Q: What does r²SCAN + SOC give for Cr₂Co₅Ir (space group #38)?
A: The Ir orbital moment for magnetization along the a axis is 0.090 μB and the m_orb(Ir) for M ∥ b is 0.105 μB.

Q: What does r²SCAN + SOC give for TiVAs2 (space group P-3m1)?
A: The local orbital moment on V with [−0.06 −0.11 1] as the spin quantisation axis is -0.032 μB.

Q: What does r²SCAN + SOC give for MnPd₅Au₆ (space group #65)?
A: The Mn orbital moment for magnetization along the a axis is 0.014 μB and the m_orb(Mn) for M ∥ b is 0.014 μB.

Q: What does r²SCAN + SOC give for Y₃Fe₂Ni₇ (space group #166)?
A: The Fe orbital moment for magnetization along the a axis is 0.054 μB.

Q: What does r²SCAN + SOC give for Ti₂CrIr₂AgAl₂ (space group #115)?
A: The orbital moment μL of Ti for spins parallel to the c axis is -0.018 μB, the orbital moment μL of Cr for spins parallel to the c axis is 0.039 μB, the Ti orbital moment for magnetization along the a axis is -0.011 μB and the Cr orbital moment for magnetization along the a axis is 0.060 μB.

Task: estimate the r²SCAN + SOC result for Pt₂VGe (space group #51).
Answer: V orbital moment for magnetization along the a axis 0.028 μB and m_orb(V) for M ∥ b 0.035 μB

Q: What does r²SCAN + SOC give for Fe₂Co₅ (space group #2)?
A: The local orbital moment on Fe with [1 0.10 0.12] as the spin quantisation axis is 0.052 μB and the local orbital moment on Fe with [0.04 1 0.33] as the spin quantisation axis is 0.052 μB.

Task: estimate the r²SCAN + SOC result for CoNi₁₄Rh (space group #38).
Answer: orbital moment μL of Rh for spins parallel to the c axis 0.049 μB and Rh orbital moment for magnetization along the a axis 0.049 μB

Q: What does r²SCAN + SOC give for FeCoPd₃ (space group #11)?
A: The m_orb(Fe) for M ∥ b is 0.069 μB, the local orbital moment on Fe with [0.89 0 1] as the spin quantisation axis is 0.057 μB and the local orbital moment on Co with [0.89 0 1] as the spin quantisation axis is 0.082 μB.

Task: estimate the r²SCAN + SOC result for Sc2MnZn6 (space group P-3m1).
Answer: orbital moment μL of Sc for spins parallel to the c axis -0.001 μB, orbital moment μL of Mn for spins parallel to the c axis 0.009 μB, Sc orbital moment for magnetization along the a axis -0.002 μB and Mn orbital moment for magnetization along the a axis 0.004 μB

Task: estimate the r²SCAN + SOC result for TiVFe (space group Cmcm).
Answer: Fe orbital moment for magnetization along the a axis 0.028 μB, m_orb(Ti) for M ∥ b -0.009 μB and m_orb(Fe) for M ∥ b 0.028 μB

Q: What does r²SCAN + SOC give for SrMnIrAs₂ (space group #119)?
A: The m_orb(Mn) for M ∥ b is 0.038 μB, the m_orb(As) for M ∥ b is 0.009 μB, the local orbital moment on Mn with [1 0 −0.02] as the spin quantisation axis is 0.047 μB and the local orbital moment on As with [1 0 −0.02] as the spin quantisation axis is 0.007 μB.

Q: What does r²SCAN + SOC give for LaYIrO₆ (space group #163)?
A: The Ir orbital magnetic moment (spin quantization axis along [102]) is -0.031 μB, the O orbital magnetic moment (spin quantization axis along [102]) is 0.010 μB, the Ir orbital magnetic moment (spin quantization axis along [120]) is -0.026 μB and the O orbital magnetic moment (spin quantization axis along [120]) is 0.011 μB.

Task: estimate the r²SCAN + SOC result for CoCuAs (space group #129).
Answer: orbital moment μL of Co for spins parallel to the c axis 0.006 μB and Co orbital moment for magnetization along the a axis 0.016 μB

Q: What does r²SCAN + SOC give for MnRu₄Al₃ (space group #47)?
A: The orbital moment μL of Mn for spins parallel to the c axis is 0.022 μB and the m_orb(Mn) for M ∥ b is 0.023 μB.

Q: What does r²SCAN + SOC give for Mn₄BiSb₃ (space group #25)?
A: The m_orb(Bi) for M ∥ b is 0.063 μB and the Bi orbital moment for magnetization along the a axis is 0.063 μB.